Q: What does DFT-PBEsol give for Ta<sub>8</sub>Sn intermetallic (space group I4/mmm)?
A: The average volume per atom is 18.1 Å3/atom.